Computed values

formula, symmetry, system, method, calculated Kane energy parameter of the lowest vertical band-to-band transition [eV]
perovskite SrSnO3, Pnma, "gap: G0W0, wavelength: 589, thickness: 500", r2SCAN+rVV10, 0.00
LaScSe3, Pnma, "gap: HSE06, wavelength: 589, thickness: 500", r2SCAN, 0.33